the reaction SiHI* → SiH* + I* on Co/Si-terminated CoSi(100) by RPBE//rev-vdW-DF2 (remark: not checked against measurements; a bond is so stretched that an adsorbate may be little more than its pieces) => reaction energy (each species adsorbed separately) 0.13 eV
elementary step cyclo[C(CH2)CHCHCHCH]* → cyclo[C(CH2)CCHCHCH]* + H* on the Al/Sc-terminated Al3Sc(111) surface by r2SCAN+rVV10//rev-vdW-DF2 (remark: not checked against measurements) => reaction energy (each species adsorbed separately) 0.01 eV
the reaction TiF4* + Al* → TiF3* + AlF* on Al-terminated γ-TiAl(110) by r2SCAN+rVV10//rev-vdW-DF2 (remark: this method puts whole depositions too far uphill; the energy of spin polarization is rev-vdW-DF2's; the slab's lower magnetic state isn't used) => reaction energy (each species adsorbed separately) 0.05 eV
reaction Ru(Me-amd)2(CO)* → Ru(Me-amd)(CO)* + Me-amd* on Ru(10-11), Me-amd: N,N'-dimethylacetamidinate by r2SCAN+rVV10//rev-vdW-DF2 (remark: this method puts whole depositions too far uphill; close to its periodic image, so may depend on the cell's size) => reaction energy (each species adsorbed separately) -0.67 eV
the reaction CH2NCCH* → CHCNCH* + H* on Al/Co-terminated CoAl(110) by RPBE//rev-vdW-DF2 (remark: not checked against measurements) => reaction energy (each species adsorbed separately) -0.49 eV
clean cobalt (0001) surface, reaction MoO2Cl2 → MoOCl2* + O* at a full inhibitor layer of acetylacetone (enol) (bound by Hacac → C5H7O2* + ½ H2; 2.7 per nm²), less one molecule per cell,, 1.47 nm² periodic slab model by rev-vdW-DF2//r2SCAN+rVV10 (remark: not checked against measurements) => reaction energy (from the separated reactants to the adsorbed products) -1.48 eV
methylated amorphous SiO2 (a model of SiOCH), with 2.8 Si-CH3 and 1.4 OH per nm², reaction [C7H5O2]* + Ru(tmm)(CO)3 → [C7H5O2]Ru(tmm)(CO)2* + CO (Ru(tmm)(CO)3 = tricarbonyl(trimethylenemethane)ruthenium) at a full inhibitor layer of benzoic acid (bound by PhCOOH + OH* → C7H5O2* + H2O; 0.7 per nm²), 1.45 nm² cell by optB88-vdW//r2SCAN+rVV10 (remark: not checked against measurements; one patch of a glass that a learned potential made; the slab may have a lower form) => reaction energy (from the separated reactants to the adsorbed products) 0.79 eV, reaction energy (from the separated reactants to the separated products) 0.80 eV
reaction Cu(Cp)* → Cu* + (Cp)* on Al-terminated θ-CuAl2(001) by optB88-vdW//rev-vdW-DF2 (remark: this method puts whole depositions too far uphill; the surface itself rearranges) => reaction energy (each species adsorbed separately) 0.04 eV
surface reaction SiI2OCH(CH2N(CH3)2)(CH3)(ads) → SiIOCH(CH2N(CH3)2)(CH3)(ads) + I(ads) on NiSi2(111) with Si termination by r2SCAN+rVV10//rev-vdW-DF2 (remark: not checked against measurements) => reaction energy (each species adsorbed separately) 0.03 eV
reaction Ta((CH3)3CN)(N(CH3)2)2(NH)* → Ta((CH3)3CN)(HN(CH3)2)(N(CH3)2)N* on N-terminated ε-TaN(10-11) by r2SCAN+rVV10//rev-vdW-DF2 (remark: this method puts whole depositions too far uphill) => reaction energy (each species adsorbed separately) -0.08 eV
reaction Ti(cyclo[CCHCHCHCHCH])(C6H6)* → Ti(C6H6)* + cyclo[CCHCHCHCHCH]* on Si-terminated C49-TiSi2(021) (axes a < c < b) by rev-vdW-DF2 (remark: this method puts whole depositions too far uphill) => reaction energy (each species adsorbed separately) -1.10 eV
amorphous HfO2 surface bearing 6.7 OH groups per nm², reaction O-H* + Hf(NMe2)4 → O-Hf(NMe2)3* + HNMe2 (Hf(NMe2)4 = tetrakis(dimethylamido)hafnium) at a full inhibitor layer of butanethiol (bound by BuSH + OH* → C4H9S* + H2O; 3.3 per nm²), 1.19 nm² periodic slab model by optB88-vdW//r2SCAN+rVV10 (remark: not checked against measurements; one patch of a glass that a learned potential made) => reaction energy (from the separated reactants to the adsorbed products) -0.91 eV, reaction energy (from the separated reactants to the separated products) -1.11 eV
CH3O* → CH3* + O* on Ir(111) by rev-vdW-DF2 (remark: not checked against measurements) => reaction energy (each species adsorbed separately) -0.45 eV
transfer of one N(CH3)2 group from adsorbed Al(N(CH3)2)2(acac) to the Al/Rh-terminated RhAl(110) surface to leave adsorbed Al(N(CH3)2)(acac), acac: acetylacetonate by optB88-vdW//rev-vdW-DF2 (remark: this method puts whole depositions too far uphill) => reaction energy (each species adsorbed separately) -0.44 eV
reaction SiH2Cl2* → SiH2Cl* + Cl* on Si-terminated ZrSi2(021) (axes c < a < b) by r2SCAN+rVV10//rev-vdW-DF2 (remark: not checked against measurements) => reaction energy (each species adsorbed separately) -1.68 eV
amorphous Al2O3 with 7.2 OH per nm², reaction [C4H12NSi]* + Mo(CO)6 → [C4H12NSi]Mo(CO)5* + CO at a full inhibitor layer of bis(dimethylamino)dimethylsilane (bound by SiMe2(NMe2)2 + H* → SiC4H12N* + C2H7N; 1.8 per nm²), 1.11 nm² cell by optB88-vdW//r2SCAN+rVV10 (remark: not checked against measurements; one patch of a glass that a learned potential made; the slab has a lower form) => reaction energy (from the separated reactants to the adsorbed products) 0.23 eV, reaction energy (from the separated reactants to the separated products) 0.49 eV
p(2×2) asymmetric-dimer structure of clean Si(100), reaction B2H6 → B2H5* + H*, 1.18 nm² periodic slab model by optB88-vdW//r2SCAN+rVV10 (remark: not checked against measurements; other bonds change too) => reaction energy (from the separated reactants to the adsorbed products) -1.66 eV
disordered RuO2 layer on Ru(0001), with 3.8 OH per nm² (a model of ruthenium's native oxide), reaction RuO4 → RuO3* + O*, 1.57 nm² cell by optB88-vdW//r2SCAN+rVV10 (remark: not checked against measurements; its electronic state is in doubt; one patch of a glass that a learned potential made) => reaction energy (from the separated reactants to the adsorbed products) -1.45 eV
fluorosilicate glass (SiOF) with 7% F (modelled as Si36F8O68), reaction Si-F + HCl → Si-Cl + HF of one molecule with one Si-F bond, at one 1.58 Å bond picked for a low product, with the attacked Si bonded to 1 F and 3 O, and the leaving F to 1 Si by r2SCAN on r2SCAN+rVV10 geometries (remark: the same calculation in r2SCAN+rVV10 missed its lab check on reaction energies; the glass is a bond-switching model) => reaction energy (from the free gas and the empty glass, with the by-product removed to the gas, negative if favourable) 0.56 eV
phosphosilicate glass (PSG) with P:Si = 1:8 (Si32P4O74 model), reaction Si-O + H2O → Si-OH + H-O of one molecule with one Si-O bond, for one 1.62 Å Si–O bond chosen for its low-energy transition state, attacked Si coordinated by 4 O, leaving O by 2 Si, Si–O–Si angle 132° by r2SCAN on r2SCAN+rVV10 geometries (remark: the same calculation in r2SCAN+rVV10 missed its lab check on reaction energies; the glass is a bond-switching model) => reaction energy (from the free gas and the empty glass, negative if favourable) -0.24 eV
amorphous Si3N4, surface groups: 4.3 NH2/nm² + 4.3 NH/nm², reaction NH2* + triazole → C2H2N3* + NH3 (triazole = 1,2,4-triazole), 1.16 nm² periodic slab model by optB88-vdW//r2SCAN+rVV10 (remark: not checked against measurements; its edge-sharing tetrahedra may be unusually reactive; one patch of a glass that a learned potential made; the slab has a lower form) => reaction energy (from the separated reactants to the adsorbed products) -0.84 eV, reaction energy (from the separated reactants to the separated products) -0.36 eV, desorption energy of the gaseous product 0.48 eV
clean tungsten (110) surface, reaction MoCl5 → MoCl4* + Cl* at a full inhibitor layer of butanethiol (bound by BuSH → C4H9* + S* + ½ H2; 2.7 per nm²), less one molecule per cell,, 1.48 nm² periodic slab model by optB88-vdW//r2SCAN+rVV10 (remark: not checked against measurements) => reaction energy (from the separated reactants to the adsorbed products) -5.26 eV
amorphous WO3, OH coverage 4.1 nm⁻² (native WOx model), reaction [C2H3O2]* + Ru(EtCp)2 → EtCp* + [C2H3O2]Ru(EtCp) (Ru(EtCp)2 = bis(ethylcyclopentadienyl)ruthenium) at a full inhibitor layer of acetic acid (bound by AcOH + OH* → C2H3O2* + H2O; 3.4 per nm²), less one molecule per cell,, 1.46 nm² periodic slab model by HSE06-D3(BJ)//r2SCAN+rVV10 (remark: not checked against measurements; its electronic state is in doubt; may be too low, as electrons probably enter the slab's coarsely sampled conduction band; one patch of a glass that a learned potential made) => reaction energy (from the separated reactants to the separated products) 3.04 eV
NH3* dissociation to NH2* + H* on Cl/Rh(111) with 4.0 Cl atoms/nm², periodic surface cell of 1.01 square nanometres by optB88-vdW//rev-vdW-DF2 (remark: not checked against measurements) => reaction energy (each species adsorbed separately) 0.53 eV